Relaxed structures from a DFT study of these cases:
- trimethylgallium adsorbed on a full inhibitor layer of (dimethylamino)trimethylsilane (bound by SiMe3(NMe2) + H* → SiC3H9* + C2H7N; 2.8 per nm²) on amorphous SiO2 with 4.1 OH per nm²
- the reaction O-H* + GaMe3 → O-GaMe2* + CH4 (GaMe3 = trimethylgallium) at a full inhibitor layer of (dimethylamino)trimethylsilane (bound by SiMe3(NMe2) + H* → SiC3H9* + C2H7N; 2.8 per nm²) on amorphous SiO2 with 4.1 OH per nm²
- the reaction O-[C3H9Si]* + GaMe3 → O-GaMe2* + [C3H9Si]Me (GaMe3 = trimethylgallium) at a full inhibitor layer of (dimethylamino)trimethylsilane (bound by SiMe3(NMe2) + H* → SiC3H9* + C2H7N; 2.8 per nm²) on amorphous SiO2 with 4.1 OH per nm²
- trimethylgallium adsorbed on a full inhibitor layer of (dimethylamino)trimethylsilane (bound by SiMe3(NMe2) + H* → SiC3H9* + C2H7N; 2.8 per nm²), less one molecule per cell, on amorphous SiO2 with 4.1 OH per nm²
- the reaction O-H* + GaMe3 → O-GaMe2* + CH4 (GaMe3 = trimethylgallium) at a full inhibitor layer of (dimethylamino)trimethylsilane (bound by SiMe3(NMe2) + H* → SiC3H9* + C2H7N; 2.8 per nm²), less one molecule per cell, on amorphous SiO2 with 4.1 OH per nm²
- the reaction O-[C3H9Si]* + GaMe3 → O-GaMe2* + [C3H9Si]Me (GaMe3 = trimethylgallium) at a full inhibitor layer of (dimethylamino)trimethylsilane (bound by SiMe3(NMe2) + H* → SiC3H9* + C2H7N; 2.8 per nm²), less one molecule per cell, on amorphous SiO2 with 4.1 OH per nm²

They can include metastable forms and reference structures, such as a clean host or a free molecule. Learned potentials proposed many of the starting structures, and made any amorphous part.

A slab (C15GaH53O60Si33), relaxed in r2SCAN+rVV10 with the first 34 atoms held:
162
Lattice="12.0481 0 0 -0.1842 12.0409 0 0 0 30" pbc="T T F"
H 6.495 8.504 6
H 1.397 2.37 6.221
H 5.891 4.253 6.189
H 11.44 11.547 6.235
O 0.269 11.591 6.618
O 0.771 2.226 6.933
O 8.161 3.645 7.092
H 10.633 4.226 7.212
Si 6.606 3.958 7.436
Si 6.571 8.685 7.449
Si 0.771 0.764 7.654
O 7.192 10.182 7.744
H 2.94 4.14 7.884
Si 9.444 3.98 8.027
O 5.941 2.668 8.148
O 7.549 7.546 8.092
O 5.076 8.57 8.086
O 2.237 0.405 8.21
O 6.488 5.182 8.481
O 9.145 0.083 8.704
O 11.695 0.874 8.784
O 9.067 5.368 8.81
O 3.884 10.753 8.875
O 9.703 2.679 8.951
Si 7.654 6.183 8.968
Si 7.948 10.878 9.001
Si 3.326 0.06 9.346
Si 10.2 1.178 9.301
Si 4.285 9.267 9.312
O 8.806 9.659 9.647
O 2.968 8.441 9.835
O 6.863 11.426 10.101
O 5.329 9.28 10.562
O 2.308 11.819 10.685
Si 3.003 4.302 9.328
O 2.982 5.896 9.474
O 4.464 1.168 9.663
Si 5.35 2.523 9.654
O 4.374 3.756 9.983
O 1.8 3.581 10.142
O 7.295 6.461 10.512
Si 2.834 7.025 10.589
O 6.537 2.646 10.753
O 10.335 1.105 10.908
Si 9.223 9.499 11.214
O 1.395 6.783 11.312
O 11.747 3.271 11.55
O 10.693 10.05 11.534
O 4.135 7.03 11.578
O 9.035 3.197 11.735
Si 1.315 3.311 11.665
O 9.027 7.977 11.693
Si 7.116 11.483 11.72
Si 10.446 2.387 11.909
Si 7.691 7.092 11.931
Si 4.982 8.391 11.909
Si 7.594 2.473 11.96
Si 2.016 0.291 12.137
O 7.894 0.89 12.065
O 8.212 10.383 12.095
O 1.996 1.927 12.216
O 0.324 11.861 12.392
O 6.426 7.968 12.515
O 1.732 4.567 12.635
Si 1.179 6.1 12.785
O 5.926 11.212 12.79
O 4.01 9.24 12.871
Si 11.39 10.675 12.857
O 8.022 5.971 13.027
O 2.769 11.596 13.245
O 10.677 1.909 13.421
O 7.047 2.884 13.428
O 0.222 9.433 13.42
O 11.752 6.035 13.469
O 1.935 7.203 13.72
O 10.341 11.37 13.904
Si 3.385 10.264 13.952
Si 1.143 8.488 14.366
Si 5.948 11.323 14.435
Si 10.195 0.826 14.517
H 4.234 3.609 14.611
Si 8.347 6.191 14.609
H 1.503 2.43 14.747
O 9.715 7.064 14.743
O 6.071 0.85 14.804
O 8.637 1.175 14.825
Si 7.227 1.971 14.774
H 5.19 5.09 14.776
H 6.697 7.686 14.813
Si 11.234 6.555 14.948
O 2.329 9.452 14.883
O 4.548 10.711 14.962
H 1.142 11.597 15.107
O 7.153 10.547 15.155
C 4.584 4.362 15.322
O 7.102 6.965 15.307
O 8.659 4.82 15.364
O 0.112 7.829 15.424
H 7.968 4.203 15.669
H 3.707 4.89 15.707
C 1.244 2.685 15.778
H 0.61 3.572 15.75
O 10.963 1.04 15.904
O 6.962 2.936 16.046
O 11.358 5.424 16.071
H 9.668 9.061 16.132
C 1.147 11.728 16.187
H 2.175 2.946 16.285
H 10.114 10.748 16.423
H 2.189 11.751 16.511
Si 0.416 1.236 16.588
H 4.097 7.674 16.581
H 0.66 10.857 16.631
Si 5.553 3.599 16.712
H 2.474 6.976 16.765
C 9.468 9.935 16.753
Si 7.676 10.397 16.75
H 4.281 1.472 16.877
H 10.131 2.877 17.209
C 3.274 7.515 17.278
H 6.932 8.087 17.279
H 8.309 0.745 17.355
H 5.599 9.229 17.422
H 6.693 5.663 17.479
H 6.603 0.336 17.588
C 4.587 2.26 17.568
H 8.998 6.801 17.634
C 6.665 9.09 17.603
H 4.249 11.085 17.647
H 8.834 3.929 17.746
Si 10.911 5.22 17.666
C 7.439 12 17.673
H 9.75 9.692 17.781
C 9.884 3.684 17.898
H 0.063 8.903 17.879
H 3.684 2.689 18.014
C 6.136 4.852 17.951
H 3.642 6.864 18.078
Ga 2.59 9.169 18.088
H 1.124 4.361 18.242
C 9.895 6.668 18.243
H 10.455 7.602 18.235
C 0.254 1.362 18.436
H 5.16 1.802 18.377
H 5.277 5.298 18.455
H 0.999 6.097 18.523
C 3.707 10.725 18.523
C 0.466 5.148 18.618
H 6.766 4.39 18.714
C 0.724 9.173 18.705
H 6.826 9.158 18.683
H 7.623 11.81 18.735
H 11.6 0.608 18.801
H 11.977 2.334 18.8
H 1.229 1.145 18.884
H 9.988 3.305 18.918
H 3.1 11.541 18.919
H 0.417 10.143 19.1
H 9.565 6.489 19.271
H 4.455 10.458 19.275
H 0.582 8.423 19.489
H 0.293 4.963 19.681

A slab (C15GaH53O60Si33), relaxed in r2SCAN+rVV10 with the first 34 atoms held:
162
Lattice="12.0481 0 0 -0.1842 12.0409 0 0 0 30" pbc="T T F"
H 6.495 8.504 6
H 1.397 2.37 6.221
H 5.891 4.253 6.189
H 11.44 11.547 6.235
O 0.269 11.591 6.618
O 0.771 2.226 6.933
O 8.161 3.645 7.092
H 10.633 4.226 7.212
Si 6.606 3.958 7.436
Si 6.571 8.685 7.449
Si 0.771 0.764 7.654
O 7.192 10.182 7.744
H 2.94 4.14 7.884
Si 9.444 3.98 8.027
O 5.941 2.668 8.148
O 7.549 7.546 8.092
O 5.076 8.57 8.086
O 2.237 0.405 8.21
O 6.488 5.182 8.481
O 9.145 0.083 8.704
O 11.695 0.874 8.784
O 9.067 5.368 8.81
O 3.884 10.753 8.875
O 9.703 2.679 8.951
Si 7.654 6.183 8.968
Si 7.948 10.878 9.001
Si 3.326 0.06 9.346
Si 10.2 1.178 9.301
Si 4.285 9.267 9.312
O 8.806 9.659 9.647
O 2.968 8.441 9.835
O 6.863 11.426 10.101
O 5.329 9.28 10.562
O 2.308 11.819 10.685
Si 3.005 4.3 9.328
O 3.016 5.896 9.456
O 4.471 1.162 9.663
Si 5.355 2.519 9.658
O 4.37 3.743 9.988
O 1.791 3.604 10.149
O 7.306 6.461 10.517
Si 2.853 7.019 10.574
O 6.542 2.647 10.761
O 10.337 1.102 10.909
Si 9.218 9.493 11.211
O 1.413 6.774 11.283
O 10.687 10.064 11.489
O 11.745 3.265 11.579
O 4.146 7.026 11.572
Si 1.314 3.32 11.675
O 9.029 7.975 11.707
Si 7.113 11.475 11.719
O 9.042 3.178 11.773
Si 10.454 2.365 11.936
Si 7.695 7.083 11.944
Si 4.983 8.391 11.91
Si 7.594 2.465 11.976
Si 2.014 0.301 12.131
O 7.889 0.88 12.07
O 8.204 10.372 12.096
O 1.991 1.932 12.212
O 0.333 11.843 12.403
O 6.423 7.959 12.525
O 1.742 4.574 12.643
Si 1.194 6.112 12.759
Si 11.39 10.65 12.824
O 5.918 11.204 12.784
O 4.002 9.235 12.871
O 8.017 5.961 13.043
O 2.798 11.629 13.222
O 10.698 1.853 13.439
O 7.043 2.865 13.449
O 11.747 6.071 13.386
O 0.184 9.377 13.359
O 1.947 7.216 13.701
Si 3.368 10.282 13.929
O 10.333 11.307 13.888
Si 1.128 8.491 14.338
Si 5.929 11.309 14.426
Si 10.2 0.758 14.519
Si 8.352 6.126 14.633
O 6.075 0.83 14.816
O 8.645 1.136 14.811
Si 7.243 1.941 14.784
O 9.736 6.965 14.782
H 6.631 7.524 14.761
O 2.253 9.536 14.835
H 4.123 3.036 14.859
H 4.806 4.668 14.88
Si 11.275 6.51 14.903
O 4.527 10.706 14.955
H 1.975 0.659 15.108
O 7.125 10.52 15.153
O 7.112 6.918 15.335
O 8.661 4.744 15.37
O 0.107 7.811 15.391
C 4.38 3.879 15.505
H 1.49 2.256 15.664
H 7.974 4.155 15.73
O 10.95 0.896 15.924
H 3.449 4.262 15.931
O 11.554 5.33 15.947
C 1.7 1.235 15.993
H 11.788 10.215 16.009
O 6.996 2.871 16.087
H 9.732 9.408 16.097
H 3.614 8.071 16.339
H 2.576 1.26 16.643
Si 0.226 0.478 16.836
Si 5.57 3.379 16.843
H 8.722 8.169 16.83
Si 7.517 10.298 16.766
C 9.007 9.218 16.889
C 0.147 10.666 16.913
H 1.173 10.319 17.029
H 2.175 7.385 17.069
H 3.726 6.539 17.212
C 3.25 7.521 17.207
H 5.913 8.469 17.176
H 8.93 0.361 17.311
H 4.763 1.073 17.312
H 6.401 5.664 17.349
H 10.129 3.099 17.431
H 7.193 0.588 17.504
H 1.446 3.524 17.498
H 5.173 10.067 17.483
Si 11.573 5.117 17.595
C 6.073 9.46 17.605
C 7.824 11.917 17.632
H 11.613 10.276 17.749
H 1.97 5.177 17.825
H 9.5 9.389 17.848
C 4.916 1.987 17.891
H 9.223 4.529 17.916
C 6.058 4.804 17.928
C 1.201 4.434 18.046
C 10.164 3.994 18.056
H 10.386 7.206 18.214
H 0.078 7.477 18.171
H 2.988 10.957 18.188
H 3.954 2.274 18.326
H 5.2 5.124 18.525
C 11.353 6.759 18.452
C -0.015 1.09 18.575
H 6.848 4.51 18.623
H 5.593 1.759 18.718
H -0.019 2.172 18.674
H 6.301 9.354 18.671
H 7.909 11.711 18.705
Ga 3.651 8.536 18.841
H 11.093 0.708 18.982
H 10.227 3.682 19.102
H 1.255 4.207 19.114
C 3 10.376 19.112
H 0.797 0.695 19.193
H 11.393 6.62 19.536
H 1.979 10.359 19.503
H 3.624 10.899 19.84
H 5.394 7.056 20.019
C 4.529 7.632 20.352
H 3.832 6.924 20.812
H 4.851 8.331 21.125

A slab (C15GaH53O60Si33), relaxed in r2SCAN+rVV10 with the first 34 atoms held:
162
Lattice="12.0481 0 0 -0.1842 12.0409 0 0 0 30" pbc="T T F"
H 6.495 8.504 6
H 1.397 2.37 6.221
H 5.891 4.253 6.189
H 11.44 11.547 6.235
O 0.269 11.591 6.618
O 0.771 2.226 6.933
O 8.161 3.645 7.092
H 10.633 4.226 7.212
Si 6.606 3.958 7.436
Si 6.571 8.685 7.449
Si 0.771 0.764 7.654
O 7.192 10.182 7.744
H 2.94 4.14 7.884
Si 9.444 3.98 8.027
O 5.941 2.668 8.148
O 7.549 7.546 8.092
O 5.076 8.57 8.086
O 2.237 0.405 8.21
O 6.488 5.182 8.481
O 9.145 0.083 8.704
O 11.695 0.874 8.784
O 9.067 5.368 8.81
O 3.884 10.753 8.875
O 9.703 2.679 8.951
Si 7.654 6.183 8.968
Si 7.948 10.878 9.001
Si 3.326 0.06 9.346
Si 10.2 1.178 9.301
Si 4.285 9.267 9.312
O 8.806 9.659 9.647
O 2.968 8.441 9.835
O 6.863 11.426 10.101
O 5.329 9.28 10.562
O 2.308 11.819 10.685
Si 3.003 4.302 9.328
O 2.985 5.896 9.472
O 4.464 1.168 9.662
Si 5.35 2.523 9.654
O 4.374 3.755 9.983
O 1.801 3.582 10.142
O 7.295 6.461 10.511
Si 2.835 7.025 10.588
O 6.537 2.645 10.753
O 10.336 1.106 10.908
Si 9.223 9.499 11.214
O 1.396 6.781 11.311
O 10.693 10.05 11.534
O 11.747 3.271 11.55
O 4.136 7.03 11.578
O 9.034 3.196 11.734
Si 1.316 3.311 11.666
O 9.028 7.977 11.692
Si 7.115 11.482 11.72
Si 10.446 2.388 11.909
Si 7.692 7.091 11.931
Si 4.983 8.391 11.909
Si 7.594 2.473 11.96
Si 2.017 0.29 12.137
O 7.895 0.89 12.065
O 8.211 10.382 12.095
O 1.995 1.926 12.216
O 0.325 11.859 12.394
O 6.427 7.967 12.515
O 1.735 4.567 12.636
Si 1.18 6.099 12.783
O 5.927 11.212 12.791
O 4.011 9.239 12.873
Si 11.388 10.675 12.858
O 8.024 5.971 13.026
O 2.77 11.597 13.244
O 10.677 1.909 13.421
O 7.046 2.883 13.429
O 0.216 9.431 13.423
O 11.754 6.033 13.467
O 1.936 7.206 13.716
O 10.339 11.371 13.904
Si 3.385 10.264 13.952
Si 1.142 8.487 14.366
Si 5.948 11.322 14.436
Si 10.195 0.827 14.517
H 4.232 3.631 14.614
Si 8.348 6.191 14.609
H 1.532 2.418 14.745
O 9.719 7.061 14.742
O 6.071 0.849 14.806
O 8.637 1.176 14.827
Si 7.226 1.971 14.775
H 5.195 5.107 14.793
H 6.7 7.687 14.799
Si 11.236 6.551 14.947
O 2.326 9.453 14.882
O 4.548 10.71 14.962
H 1.109 11.582 15.101
O 7.151 10.545 15.157
C 4.586 4.376 15.332
O 7.105 6.972 15.302
O 8.656 4.822 15.368
O 0.116 7.824 15.426
H 0.592 3.561 15.705
H 7.964 4.205 15.671
H 3.712 4.905 15.722
C 1.243 2.688 15.765
O 10.963 1.041 15.904
O 6.96 2.937 16.046
O 11.359 5.417 16.067
H 9.662 9.047 16.134
C 1.149 11.732 16.179
H 2.155 2.978 16.289
H 10.116 10.734 16.412
H 4.077 7.734 16.504
H 2.202 11.77 16.467
Si 0.419 1.239 16.581
Si 5.552 3.598 16.716
C 9.468 9.926 16.75
H 0.686 10.864 16.654
H 2.498 6.968 16.767
Si 7.677 10.392 16.752
H 4.28 1.471 16.86
H 10.132 2.878 17.217
C 3.298 7.539 17.242
H 6.895 8.088 17.254
H 8.321 0.738 17.357
H 6.678 5.664 17.5
H 5.598 9.26 17.475
H 6.611 0.337 17.585
C 4.583 2.253 17.558
C 6.666 9.09 17.61
H 4.253 11.096 17.641
Si 10.923 5.219 17.666
H 9.013 6.803 17.651
C 7.445 11.997 17.674
H 8.842 3.938 17.756
H 9.753 9.688 17.778
C 9.891 3.688 17.905
H 0.066 8.943 17.861
H 3.678 2.678 18.004
C 6.136 4.839 17.966
H 3.737 6.907 18.019
Ga 2.594 9.174 18.071
H 1.129 4.338 18.235
C 9.918 6.672 18.248
H 10.482 7.604 18.225
C 0.26 1.366 18.43
H 5.152 1.789 18.365
H 5.277 5.267 18.487
H 1.032 6.08 18.485
C 3.697 10.74 18.51
C 0.486 5.141 18.603
H 6.779 4.373 18.716
H 6.872 9.13 18.684
C 0.732 9.161 18.698
H 7.624 11.806 18.736
H 11.588 0.628 18.792
H 12.005 2.344 18.796
H 1.23 1.126 18.878
H 9.997 3.311 18.926
H 3.08 11.556 18.889
H 0.434 10.111 19.145
H 9.604 6.5 19.282
H 4.433 10.483 19.278
H 0.583 8.37 19.439
H 0.323 4.979 19.672

A slab (C12H44O60Si33), relaxed in r2SCAN+rVV10 with the first 34 atoms held:
149
Lattice="12.0481 0 0 -0.1842 12.0409 0 0 0 27.5" pbc="T T F"
H 6.495 8.504 6
H 1.397 2.37 6.221
H 5.891 4.253 6.189
H 11.44 11.547 6.235
O 0.269 11.591 6.618
O 0.771 2.226 6.933
O 8.161 3.645 7.092
H 10.633 4.226 7.212
Si 6.606 3.958 7.436
Si 6.571 8.685 7.449
Si 0.771 0.764 7.654
O 7.192 10.182 7.743
H 2.94 4.14 7.884
Si 9.444 3.98 8.027
O 5.941 2.668 8.148
O 7.549 7.546 8.092
O 5.076 8.57 8.086
O 2.237 0.405 8.21
O 6.488 5.182 8.481
O 9.145 0.083 8.704
O 11.695 0.874 8.784
O 9.067 5.368 8.81
O 3.884 10.753 8.875
O 9.703 2.679 8.951
Si 7.654 6.183 8.968
Si 7.948 10.878 9
Si 3.326 0.06 9.347
Si 10.2 1.178 9.301
Si 4.285 9.267 9.312
O 8.806 9.659 9.647
O 2.968 8.441 9.835
O 6.863 11.426 10.101
O 5.329 9.28 10.562
O 2.308 11.819 10.685
Si 3.005 4.3 9.327
O 3.01 5.896 9.46
O 4.469 1.164 9.662
Si 5.352 2.52 9.654
O 4.37 3.747 9.987
O 1.794 3.594 10.141
O 7.299 6.455 10.516
Si 2.843 7.02 10.576
O 6.542 2.649 10.749
O 10.331 1.102 10.909
Si 9.21 9.497 11.218
O 1.397 6.768 11.277
O 10.68 10.044 11.538
O 11.746 3.259 11.562
O 4.134 7.031 11.579
O 9.041 3.195 11.744
Si 1.314 3.309 11.665
O 9.018 7.977 11.701
Si 7.109 11.491 11.718
Si 10.446 2.375 11.922
Si 7.688 7.084 11.939
Si 4.98 8.392 11.909
Si 7.596 2.48 11.96
Si 1.998 0.288 12.132
O 7.892 0.896 12.067
O 8.194 10.381 12.097
O 1.995 1.924 12.206
O 0.3 11.867 12.376
O 6.419 7.959 12.521
O 1.731 4.565 12.634
Si 1.176 6.099 12.751
O 5.902 11.24 12.772
O 4.015 9.254 12.864
Si 11.38 10.674 12.855
O 8.018 5.969 13.044
O 2.724 11.592 13.257
O 10.671 1.892 13.436
O 7.043 2.904 13.423
O 11.737 6.054 13.403
O 0.224 9.44 13.417
O 1.931 7.198 13.69
Si 3.37 10.265 13.947
O 10.329 11.357 13.909
Si 1.146 8.48 14.351
Si 5.912 11.359 14.415
Si 10.168 0.809 14.526
H 4.2 3.483 14.626
Si 8.352 6.18 14.628
H 1.542 1.961 14.745
O 6.036 0.887 14.784
O 8.61 1.177 14.814
Si 7.21 1.989 14.767
H 5.069 5.016 14.77
O 9.734 7.028 14.761
H 6.68 7.645 14.769
Si 11.259 6.53 14.908
O 2.338 9.427 14.869
O 4.521 10.746 14.952
O 7.119 10.59 15.135
C 4.51 4.261 15.329
O 7.124 6.991 15.319
O 8.654 4.813 15.392
O 0.12 7.808 15.404
H 0.866 11.131 15.442
H 0.796 3.268 15.657
H 7.964 4.201 15.706
H 3.602 4.736 15.711
C 1.332 2.321 15.755
O 10.898 0.99 15.939
O 11.459 5.357 15.98
O 6.95 2.941 16.052
H 2.294 2.517 16.229
H 9.399 8.838 16.219
H 9.969 10.497 16.371
C 0.898 11.412 16.492
Si 0.336 1.049 16.675
Si 5.533 3.577 16.722
Si 7.544 10.394 16.75
C 9.28 9.76 16.786
H 1.944 11.375 16.802
H 4.378 1.391 17.013
H 6.344 8.244 17.132
H 0.35 10.651 17.053
H 8.433 0.678 17.355
H 10.109 3.038 17.384
H 6.652 5.685 17.397
H 5.3 9.637 17.449
H 6.688 0.468 17.554
Si 11.266 5.244 17.631
C 6.316 9.248 17.554
C 4.636 2.237 17.653
C 7.471 12.019 17.664
H 9.583 9.569 17.819
H 1.39 4.044 17.901
H 9.02 4.33 17.868
C 6.081 4.903 17.901
H 9.619 7.067 17.942
C 10.018 3.919 18.022
H 11.265 7.699 18.045
H 3.71 2.643 18.072
H 1.562 5.788 18.111
C 0.92 4.929 18.33
C 10.626 6.855 18.309
H 5.207 5.378 18.355
C 0.139 1.372 18.497
H 5.235 1.869 18.489
H 6.532 9.17 18.624
H 6.689 4.487 18.707
H 7.61 11.816 18.731
H 11.962 2.4 18.766
H 11.396 0.734 18.901
H 1.072 1.09 18.994
H 10.09 3.598 19.064
H 0.891 4.804 19.415
H 10.571 6.799 19.4

A slab (C12H44O60Si33), relaxed in r2SCAN+rVV10 with the first 34 atoms held:
149
Lattice="12.0481 0 0 -0.1842 12.0409 0 0 0 27.5" pbc="T T F"
H 6.495 8.504 6
H 1.397 2.37 6.221
H 5.891 4.253 6.189
H 11.44 11.547 6.235
O 0.269 11.591 6.618
O 0.771 2.226 6.933
O 8.161 3.645 7.092
H 10.633 4.226 7.212
Si 6.606 3.958 7.436
Si 6.571 8.685 7.449
Si 0.771 0.764 7.654
O 7.192 10.182 7.743
H 2.94 4.14 7.884
Si 9.444 3.98 8.027
O 5.941 2.668 8.148
O 7.549 7.546 8.092
O 5.076 8.57 8.086
O 2.237 0.405 8.21
O 6.488 5.182 8.481
O 9.145 0.083 8.704
O 11.695 0.874 8.784
O 9.067 5.368 8.81
O 3.884 10.753 8.875
O 9.703 2.679 8.951
Si 7.654 6.183 8.968
Si 7.948 10.878 9
Si 3.326 0.06 9.347
Si 10.2 1.178 9.301
Si 4.285 9.267 9.312
O 8.806 9.659 9.647
O 2.968 8.441 9.835
O 6.863 11.426 10.101
O 5.329 9.28 10.562
O 2.308 11.819 10.685
Si 3.015 4.3 9.327
O 3.039 5.896 9.456
O 4.47 1.16 9.66
Si 5.357 2.513 9.655
O 4.373 3.737 9.993
O 1.793 3.61 10.143
O 7.315 6.469 10.514
Si 2.865 7.021 10.57
O 6.549 2.629 10.75
O 10.345 1.096 10.908
Si 9.197 9.488 11.219
O 1.414 6.772 11.26
O 10.664 10.065 11.509
O 11.746 3.27 11.572
O 4.137 7.038 11.587
O 9.043 3.18 11.744
Si 1.318 3.322 11.666
O 9.03 7.971 11.727
Si 7.106 11.488 11.719
Si 10.452 2.367 11.915
Si 4.994 8.395 11.925
Si 7.596 2.462 11.968
Si 7.696 7.073 11.957
Si 1.988 0.302 12.12
O 7.918 0.882 12.07
O 8.175 10.363 12.099
O 1.991 1.935 12.207
O 0.287 11.886 12.359
O 6.429 7.943 12.519
O 1.744 4.577 12.635
Si 1.195 6.115 12.731
Si 11.369 10.688 12.822
O 5.892 11.265 12.77
O 4.021 9.247 12.897
O 8.042 5.904 12.994
O 2.718 11.592 13.223
O 11.737 6.063 13.34
O 10.69 1.898 13.44
O 7.025 2.88 13.423
O 0.203 9.446 13.376
O 1.916 7.227 13.688
Si 3.354 10.283 13.946
O 10.32 11.349 13.892
Si 1.116 8.51 14.332
H 10.104 3.878 14.366
Si 5.906 11.372 14.414
Si 10.197 0.798 14.53
Si 8.591 5.603 14.485
O 9.211 4.108 14.635
O 6.113 0.886 14.82
Si 7.265 2.026 14.802
H 4.047 2.781 14.789
O 9.73 6.713 14.847
O 8.657 1.19 14.854
H 4.604 4.458 14.861
Si 11.32 6.465 14.882
O 2.269 9.5 14.878
O 4.484 10.815 14.943
O 7.066 10.529 15.134
H 1.828 0.297 15.229
O 0.06 7.821 15.352
C 4.218 3.627 15.46
O 7.383 5.687 15.551
O 11.008 0.961 15.9
H 3.251 3.934 15.865
H 7.219 4.81 15.934
O 11.736 5.271 15.873
O 6.928 2.959 16.087
H 11.432 10.071 16.108
C 1.753 0.697 16.241
H 1.949 1.769 16.174
H 9.375 8.917 16.287
H 8.033 7.806 16.575
H 2.552 0.239 16.827
Si 5.419 3.202 16.815
Si 7.268 10.142 16.75
Si 0.079 0.313 16.942
H 5.197 8.801 16.883
C 8.478 8.753 16.884
C 11.681 10.52 17.069
H 4.842 0.812 17.156
H 10.188 3.082 17.314
H 8.894 11.941 17.299
H 0.534 10.025 17.441
H 7.433 0.466 17.544
H 1.481 3.431 17.535
Si 11.658 5.08 17.529
H 5.784 5.581 17.497
C 5.648 9.588 17.492
H 9.272 4.553 17.626
H 4.916 10.391 17.59
C 7.907 11.644 17.655
C 4.915 1.699 17.787
H 2.042 5.084 17.802
H 10.865 10.281 17.755
C 10.183 4.008 17.891
H 10.565 7.265 17.945
H 8.779 8.654 17.931
C 1.252 4.368 18.045
C 5.643 4.623 17.999
H 3.933 1.875 18.236
H 0.259 7.389 18.173
C 11.442 6.744 18.335
H 5.834 9.174 18.487
C 11.87 1.039 18.635
H 5.617 1.495 18.599
H 4.754 4.704 18.63
H 0.03 2.105 18.695
H 6.498 4.454 18.658
H 7.986 11.422 18.724
H 10.842 0.877 18.968
H 10.122 3.752 18.951
H 1.291 4.185 19.122
H 0.482 0.528 19.342
H 11.303 6.625 19.413

A slab (C15GaH53O60Si33), relaxed in r2SCAN+rVV10 with the first 34 atoms held:
162
Lattice="12.0481 0 0 -0.1842 12.0409 0 0 0 30" pbc="T T F"
H 6.495 8.504 6
H 1.397 2.37 6.221
H 5.891 4.253 6.189
H 11.44 11.547 6.235
O 0.269 11.591 6.618
O 0.771 2.226 6.933
O 8.161 3.645 7.092
H 10.633 4.226 7.212
Si 6.606 3.958 7.436
Si 6.571 8.685 7.449
Si 0.771 0.764 7.654
O 7.192 10.182 7.744
H 2.94 4.14 7.884
Si 9.444 3.98 8.027
O 5.941 2.668 8.148
O 7.549 7.546 8.092
O 5.076 8.57 8.086
O 2.237 0.405 8.21
O 6.488 5.182 8.481
O 9.145 0.083 8.704
O 11.695 0.874 8.784
O 9.067 5.368 8.81
O 3.884 10.753 8.875
O 9.703 2.679 8.951
Si 7.654 6.183 8.968
Si 7.948 10.878 9.001
Si 3.326 0.06 9.346
Si 10.2 1.178 9.301
Si 4.285 9.267 9.312
O 8.806 9.659 9.647
O 2.968 8.441 9.835
O 6.863 11.426 10.101
O 5.329 9.28 10.562
O 2.308 11.819 10.685
Si 3.015 4.299 9.322
O 3.036 5.895 9.434
O 4.474 1.162 9.665
Si 5.361 2.518 9.661
O 4.373 3.74 9.993
O 1.793 3.608 10.134
O 7.35 6.435 10.547
Si 2.847 7.014 10.551
O 6.552 2.657 10.765
O 10.316 1.09 10.908
O 1.387 6.755 11.216
Si 9.196 9.472 11.218
O 11.74 3.252 11.547
O 10.674 10.036 11.472
O 4.127 7.029 11.561
Si 1.31 3.32 11.655
Si 7.107 11.473 11.711
O 9.05 3.17 11.847
O 9.006 7.967 11.76
Si 10.468 2.339 11.931
Si 4.961 8.399 11.908
Si 7.576 2.456 12.001
Si 7.664 7.075 12.007
Si 1.992 0.31 12.119
O 7.884 0.878 12.066
O 8.201 10.378 12.097
O 1.993 1.941 12.203
O 0.287 11.89 12.316
O 6.395 7.976 12.512
O 1.714 4.581 12.62
Si 1.147 6.114 12.693
O 5.881 11.209 12.733
O 3.945 9.271 12.813
Si 11.394 10.669 12.77
O 7.921 6 13.176
O 11.692 6.071 13.307
O 0.259 9.447 13.296
O 2.712 11.623 13.252
O 10.742 1.85 13.436
O 7.027 2.861 13.471
O 1.881 7.223 13.634
H 9.307 3.895 13.833
H 4.284 6.268 13.791
Si 3.342 10.28 13.921
O 10.358 11.297 13.867
Si 1.116 8.508 14.291
Si 5.917 11.334 14.371
Si 10.227 0.741 14.503
O 6.083 0.85 14.748
O 9.062 4.196 14.716
Si 8.468 5.718 14.696
O 8.673 1.094 14.753
Si 7.29 1.937 14.808
C 4.44 6.649 14.795
H 4.397 7.736 14.785
Si 11.327 6.459 14.868
O 9.745 6.712 14.944
O 2.274 9.485 14.856
O 4.523 10.72 14.914
O 7.15 10.583 15.067
H 2.004 0.71 15.173
H 5.412 6.332 15.15
O 0.038 7.853 15.3
H 4.197 2.774 15.353
H 3.65 6.274 15.44
H 4.848 4.384 15.623
H 1.475 2.306 15.691
O 10.981 0.872 15.906
O 11.872 5.315 15.858
O 7.404 5.948 15.86
H 9.775 9.558 15.929
C 1.703 1.297 16.043
C 4.452 3.506 16.126
H -0.046 10.203 16.126
O 7.095 2.657 16.228
H 8.811 8.163 16.349
H 3.527 3.776 16.632
C 9.034 9.185 16.64
H 2.569 1.353 16.703
Si 7.575 10.309 16.654
H 5.674 8.766 16.809
Si 0.232 0.525 16.871
H 4.726 0.44 17.001
C 0.226 10.723 17.043
Si 5.744 2.72 17.196
H 1.254 10.444 17.289
H 9.324 0.044 17.357
H 7.695 0.672 17.447
H 10.273 3.238 17.351
C 6.063 9.563 17.446
H 9.382 4.732 17.486
Si 11.795 5.181 17.514
Ga 6.844 6.425 17.531
H 4.389 7.202 17.47
H 5.257 10.295 17.528
H 9.498 9.169 17.628
C 8.111 11.822 17.601
H 1.529 3.42 17.663
H 4.479 5.462 17.727
C 5.062 1.09 17.809
H 11.042 7.557 17.813
H 11.623 10.339 17.83
C 10.253 4.198 17.871
H 2.151 5.061 17.898
C 4.942 6.413 17.974
C 1.318 4.387 18.117
H 0.704 7.356 18.137
C 11.773 6.889 18.27
H 5.753 0.539 18.446
H 4.187 1.332 18.425
H 6.25 9.167 18.446
H 7.152 4.312 18.522
H 9.211 6.793 18.516
C 11.96 1.178 18.586
H 11.858 2.257 18.653
C 6.374 3.574 18.736
H 8.073 11.57 18.667
H 10.096 4.018 18.937
C 8.192 6.853 18.878
H 11.049 0.728 18.99
H 4.867 6.573 19.053
H 0.74 0.876 19.235
H 1.287 4.25 19.202
H 6.876 2.815 19.345
H 5.6 4.036 19.35
H 11.566 6.839 19.342
H 8.015 7.862 19.254
H 8.071 6.163 19.715
